Calculated properties

With PBE0-D3(BJ)//ωB97X-D3(BJ), we obtain for gaseous ZnMe(OEt) (name: ethoxo(methyl)zinc) (remark: not checked against measurements; the ion is at best metastable) an electron affinity E(optimized neutral) − E(optimized anion) of -0.09 eV and a vertical detachment energy (VDE) of the anion of 0.78 eV.

With B2GP-PLYP-D3(BJ)//ωB97X-D3(BJ), we obtain for gaseous Zr(NH2)2(NMe2)2 (name: diamidobis(dimethylamido)zirconium) (remark: not checked against measurements; more diffuse functions might bind the anion more; the ion is at best metastable) an electron affinity E(optimized neutral) − E(optimized anion) of -0.58 eV and a vertical detachment energy (VDE) of the anion of 0.13 eV.

Calculations on gaseous CH3CH2CH2CHCHCH2 with ωB97M-V//ωB97X-D3(BJ) (remark: not checked against measurements) yield an electron affinity E(optimized neutral) − E(optimized anion) of 0.52 eV.

Calculations on gaseous Ru(OH)3 (name: trihydroxoruthenium) with CCSD(T)//ωB97X-D3(BJ) (remark: not checked against measurements; a ground state's spin is unsure) yield an electron affinity E(optimized neutral) − E(optimized anion) of 1.55 eV and a vertical detachment energy (VDE) of the anion of 1.61 eV.

Calculations on gaseous Ni(C2Me2)(CO)3 (name: (2-butyne)tricarbonylnickel) with ωB97M-V//ωB97X-D3(BJ) (remark: not checked against measurements) yield an AEA (anion consists of loosely bound fragments) of 0.47 eV and a negative-ion vertical detachment energy (ion made up of loosely held fragments) of 1.08 eV.

Calculations on gaseous CHCl2Br (name: bromodichloromethane) with ωB97M-V//ωB97X-D3(BJ) (remark: not checked against measurements) yield an AEA (anion consists of loosely bound fragments) of 1.28 eV.

Calculations on gaseous SnH2(SH) (name: dihydrido(sulfanyl)tin) with ωB97M-V//ωB97X-D3(BJ) (remark: not checked against measurements) yield an electron affinity E(optimized neutral) − E(optimized anion) of 2.29 eV.

With r2SCAN-D4//ωB97X-D3(BJ), we obtain for gaseous SiF (name: fluorosilylidyne radical) (remark: this method's mean absolute error is over its lab check's limit) an electron affinity E(optimized neutral) − E(optimized anion) of 1.03 eV.

With B2GP-PLYP-D3(BJ)//ωB97X-D3(BJ), we obtain for gaseous GaS (name: gallium monosulfide) an electron affinity E(optimized neutral) − E(optimized anion) of 2.69 eV.

With ωB97M-V//ωB97X-D3(BJ), we obtain for gaseous Ge(OiPr) (name: isopropoxogermanium) (remark: not checked against measurements) an electron affinity E(optimized neutral) − E(optimized anion) of 0.63 eV.

With B2GP-PLYP-D3(BJ)//ωB97X-D3(BJ), we obtain for gaseous Te(vinyl)2 (name: divinyltellurium) (remark: not checked against measurements; the ion is at best metastable) an electron affinity E(optimized neutral) − E(optimized anion) of -0.33 eV and a vertical detachment energy (VDE) of the anion of 1.04 eV.

With r2SCAN-D4//ωB97X-D3(BJ), we obtain for gaseous IrCp(C2H4)2 (name: (cyclopentadienyl)bis(ethylene)iridium) (remark: not checked against measurements; the ion is at best metastable) an electron affinity E(optimized neutral) − E(optimized anion) of -0.35 eV and a vertical detachment energy (VDE) of the anion of 0.48 eV.

With B2GP-PLYP-D3(BJ)//ωB97X-D3(BJ), we obtain for gaseous SiH2(iPr) (name: dihydrido(isopropyl)silicon) an electron affinity E(optimized neutral) − E(optimized anion) of 1.13 eV.

Calculations on gaseous GeH3(OSiMe3) (name: (trimethylsiloxy)germane) with r2SCAN-D4//ωB97X-D3(BJ) (remark: not checked against measurements; the ion is at best metastable) yield an electron affinity E(optimized neutral) − E(optimized anion) of -0.32 eV and a vertical detachment energy (VDE) of the anion of 1.63 eV.

Calculations on gaseous SiH3(SMe) (name: (methanethiolato)silane) with r2SCAN-D4//ωB97X-D3(BJ) (remark: not checked against measurements; the ion is at best metastable) yield an AEA (anion consists of loosely bound fragments) of 0.12 eV and a negative-ion vertical detachment energy (ion made up of loosely held fragments) of 3.18 eV.

With CCSD(T)//ωB97X-D3(BJ), we obtain for gaseous tBuSH (name: tert-butanethiol) (remark: not checked against measurements; the ion is at best metastable) an AEA (anion consists of loosely bound fragments) of -0.54 eV and a negative-ion vertical detachment energy (ion made up of loosely held fragments) of 2.53 eV.

Calculations on gaseous CuCp2 (name: bis(cyclopentadienyl)copper) with B2GP-PLYP-D3(BJ)//ωB97X-D3(BJ) (remark: not checked against measurements; the double hybrid and the other functionals disagree) yield an adiabatic EA with rearrangement of the anion of 2.86 eV.

Calculations on gaseous Mo(O2CH) (name: (formato)molybdenum) with r2SCAN-D4//ωB97X-D3(BJ) (remark: not checked against measurements; a ground state's spin is unsure) yield an electron affinity E(optimized neutral) − E(optimized anion) of 1.05 eV and a vertical detachment energy (VDE) of the anion of 1.63 eV.

With B2GP-PLYP-D3(BJ)//ωB97X-D3(BJ), we obtain for gaseous SiEtCl (name: chloro(ethyl)silicon) an electron affinity E(optimized neutral) − E(optimized anion) of 0.87 eV.

With ωB97M-V//ωB97X-D3(BJ), we obtain for gaseous AlMe2(SMe2) (name: (dimethyl sulfide)dimethylaluminium) (remark: not checked against measurements; a ground state's spin is unsure) an electron affinity E(optimized neutral) − E(optimized anion) of 0.50 eV.

Calculations on gaseous CHCCH with ωB97M-V//ωB97X-D3(BJ) (remark: not checked against measurements) yield an electron affinity E(optimized neutral) − E(optimized anion) of 1.02 eV.

Calculations on gaseous RhCp(CO)(PMe3) (name: carbonyl(cyclopentadienyl)(trimethylphosphine)rhodium) with ωB97M-V//ωB97X-D3(BJ) (remark: not checked against measurements; the ion is at best metastable; a dipole-bound anion wouldn't show in this basis) yield an electron affinity E(optimized neutral) − E(optimized anion) of -0.16 eV.

Calculations on gaseous c-C2H4O (name: ethylene oxide) with ωB97M-V//ωB97X-D3(BJ) (remark: not checked against measurements; the ion is at best metastable) yield an adiabatic EA with rearrangement of the anion of -0.78 eV.

Calculations on gaseous RuF2(OH) (name: difluoro(hydroxo)ruthenium) with B2GP-PLYP-D3(BJ)//ωB97X-D3(BJ) (remark: not checked against measurements; a ground state's spin is unsure) yield an electron affinity E(optimized neutral) − E(optimized anion) of 2.41 eV.

Calculations on gaseous WOF3(OMe2) (name: (dimethyl ether)trifluorooxotungsten) with ωB97M-V//ωB97X-D3(BJ) (remark: not checked against measurements; a ground state's spin is unsure) yield an AEA (anion consists of loosely bound fragments) of 1.43 eV.

With PBE0-D3(BJ)//ωB97X-D3(BJ), we obtain for gaseous IrCp(CO)(PMe3) (name: carbonyl(cyclopentadienyl)(trimethylphosphine)iridium) (remark: not checked against measurements; the ion is at best metastable; a dipole-bound anion wouldn't show in this basis) an electron affinity E(optimized neutral) − E(optimized anion) of -0.41 eV.

Calculations on gaseous NiOI (name: iodooxonickel) with r2SCAN-D4//ωB97X-D3(BJ) (remark: not checked against measurements) yield an electron affinity E(optimized neutral) − E(optimized anion) of 3.22 eV.

Calculations on gaseous NbO(OMe) (name: methoxooxoniobium) with CCSD(T)//ωB97X-D3(BJ) (remark: not checked against measurements; a ground state's spin is unsure) yield an electron affinity E(optimized neutral) − E(optimized anion) of 1.08 eV and a vertical detachment energy (VDE) of the anion of 1.28 eV.

Calculations on gaseous ZrCl(NEtMe) (name: chloro(ethylmethylamido)zirconium) with ωB97M-V//ωB97X-D3(BJ) (remark: not checked against measurements; a ground state's spin is unsure) yield an electron affinity E(optimized neutral) − E(optimized anion) of 0.89 eV.

Calculations on gaseous CH3CNC(CH3)3 with ωB97M-V//ωB97X-D3(BJ) (remark: not checked against measurements) yield an electron affinity E(optimized neutral) − E(optimized anion) of 0.66 eV.

With CCSD(T)//ωB97X-D3(BJ), we obtain for gaseous ZrMeCl2 (name: dichloro(methyl)zirconium) (remark: not checked against measurements; a ground state's spin is unsure) an electron affinity E(optimized neutral) − E(optimized anion) of 1.19 eV and a vertical detachment energy (VDE) of the anion of 1.24 eV.

Calculations on gaseous NFCl (name: chlorofluoronitrogen) with CCSD(T)//ωB97X-D3(BJ) (remark: not checked against measurements; a ground state's spin is unsure) yield an AEA (anion consists of loosely bound fragments) of 1.69 eV and a negative-ion vertical detachment energy (ion made up of loosely held fragments) of 3.56 eV.